Simulation summary

Compound & System & Functional & Remark & Intensity-weighted band center in the harmonic approximation [cm^-1] & ν_anh (Morse estimate) [cm^-1] & Harmonic frequency with H replaced by D [cm^-1] \\
\hline
α-cristobalite SiO2(101) with 4.9 single silanols per nm² & band of the antisymmetric C-H stretch of CH3 bonded to Si (6 modes per cell) at the reacting site before the step O-SiMe3* + ZrCp(NMe2)3 → O-Zr(C5H5)(NMe2)2* + SiMe3(NMe2) (earlier: SiMe3(NMe2) binds at O-H and loses NMe2 as HNMe2), 1.6 nm² cell & r2SCAN+rVV10 & such values missed their lab check in r2SCAN+rVV10 & 3094 & 2968 & 2288 \\